Computed values

r²SCAN+rVV10 run on GaSbO₄ (space group Cmmm) finished: calculated Kane energy EP of the lowest direct interband transition = 0.00 eV
r²SCAN+rVV10 run on Nb₂S₂IBr (space group Imm2) finished: calculated Kane energy EP of the lowest direct interband transition = 0.11 eV
r²SCAN+rVV10 run on GeSbTe2Cl (space group R3m) finished: calculated Kane energy EP of the lowest direct interband transition = 2.39 eV
r²SCAN+rVV10 run on SiP₂OF₂ (space group P1) finished: calculated Kane energy EP of the lowest direct interband transition = 1.59 eV
r2SCAN meta-GGA run on wurtzite ZnO (space group P63mc) finished: calculated Kane energy EP of the lowest direct interband transition = 3.18 eV
r2SCAN meta-GGA run on K3Hg6Sn4F23 (space group C2/m) finished: calculated Kane energy EP of the lowest direct interband transition = 2.05 eV
r²SCAN+rVV10 run on Br₄Cl₃F (space group Amm2) finished: calculated Kane energy EP of the lowest direct interband transition = 0.01 eV
r²SCAN+rVV10 run on tetragonal AuCsBr₃ perovskite (space group I4/mmm) finished: calculated Kane energy EP of the lowest direct interband transition = 3.35 eV
r²SCAN+rVV10 run on TaHg₂OF₄ (space group P1̄) finished: calculated Kane energy EP of the lowest direct interband transition = 3.58 eV
r2SCAN meta-GGA run on Sn₄Hg₆Na₃F₂₃ (space group P1) finished: calculated Kane energy EP of the lowest direct interband transition = 1.83 eV
r2SCAN meta-GGA run on Na2SnI4 (space group P-1), gap: HSE06, wavelength: 589, thickness: 500 finished: calculated Kane energy EP of the lowest direct interband transition = 2.99 eV
r2SCAN meta-GGA run on InYSe₂ (space group R3̄m), gap: HSE06, wavelength: 589, thickness: 500 finished: calculated Kane energy EP of the lowest direct interband transition = 0.98 eV
r²SCAN+D4 run on AlWO4 (space group C2/m) finished: calculated Kane energy EP of the lowest direct interband transition = 0.00 eV
r2SCAN meta-GGA run on ZnBa₂Br₆ (space group Fm3̄m) finished: calculated Kane energy EP of the lowest direct interband transition = 0.00 eV
r2SCAN meta-GGA run on TlAsSe2 (space group Cm), gap: HSE06, wavelength: 589, thickness: 500 finished: calculated Kane energy EP of the lowest direct interband transition = 1.99 eV
r²SCAN+rVV10 run on BiSCl (space group Pnma) finished: calculated Kane energy EP of the lowest direct interband transition = 0.00 eV, calculated absorption onset relative to the band gap = 0.25 eV
r²SCAN+rVV10 run on Cs2PdCl4 (space group P4/mmm) finished: calculated Kane energy EP of the lowest direct interband transition = 0.00 eV
r²SCAN+rVV10 run on AgPO₃ (space group P2₁2₁2₁), gap: HSE06, wavelength: 1550, thickness: 500 finished: calculated Kane energy EP of the lowest direct interband transition = 0.00 eV
r²SCAN+rVV10 run on Tl3NbTe4 (space group I-43m), gap: HSE06, wavelength: 589, thickness: 500 finished: calculated Kane energy EP of the lowest direct interband transition = 0.18 eV
r²SCAN+rVV10 run on NbNaTe₂ (space group R3m), gap: HSE06, wavelength: 1064, thickness: 500 finished: calculated Kane energy EP of the lowest direct interband transition = 1.85 eV
r2SCAN meta-GGA run on Mo₃Al₄Zn₄O₁₆ (space group P6₃mc) finished: calculated Kane energy EP of the lowest direct interband transition = 0.00 eV
r²SCAN+rVV10 run on AgSrTeF (space group P4/nmm) finished: calculated Kane energy EP of the lowest direct interband transition = 3.52 eV
r²SCAN+rVV10 run on RbInSiO4 (space group Pna21), gap: HSE06, wavelength: 589, thickness: 500 finished: calculated Kane energy EP of the lowest direct interband transition = 0.00 eV
r²SCAN+rVV10 run on ScOBr (space group Pmmn) finished: calculated Kane energy EP of the lowest direct interband transition = 0.21 eV